1. amorphous oxide of Ga and Zn in the atomic ratio 1:2, Zn atom (bonded to 4 O; 3.88 Å from the defect) at interstitial H (charge -1; as H on metal; nearest metals Zn at 1.6 Å, Zn at 1.7 Å, Ga at 2.5 Å, Zn at 2.9 Å and Zn at 2.9 Å): HSE06 on r²SCAN geometries (remark: such values missed their lab check; a learned potential made the glass; usually not the lowest form at this charge; includes a lasting rearrangement of the glass) ⁶⁷Zn quadrupole coupling constant (C_Q) -22.0 MHz
2. amorphous oxide of Ga and Zn in the atomic ratio 1:5, Zn atom (bonded to 4 O at 1.92 to 2.08 Å) (the lower in coupling of 2 such), pristine, quenched model 6: HSE06 on r²SCAN geometries (remark: such values missed their lab check; a learned potential made the glass) ⁶⁷Zn quadrupole coupling constant (C_Q) 22.6 MHz